DFT results

Compound, Symmetry, System, Theory, Result
Na2BaHgTe2, P-3m1, -, r2SCAN+rVV10, volume per atom 31.8 A^3/atom
antiperovskite Ca3PbO, Pm-3m, (110) surface, r2SCAN, surface energy γ 0.91 J m-2